Simulation summary

ScNi15Al4 (P4/mmm)
functional: r2SCAN meta-GGA
net magnetization: 0.21 Bohr magnetons per atom

Ag3IF2 (C2/m)
functional: r2SCAN meta-GGA
hull distance: 32 meV atom⁻¹
energy of cohesion: 2.79 eV atom⁻¹
theoretical density: 6.30 g/cm^3
formation enthalpy with spin-orbit coupling: -0.849 eV atom⁻¹